Simulation summary

crystal; system; method; remark; E_inc (negative = favorable) [eV]
clean InN(10-10); reaction Zn (adatom) + In (top layer) → Zn (top layer) + In (adatom) (incorporation of an adatom), 1.61 nm² cell; r²SCAN+rVV10; not checked against measurements; -0.67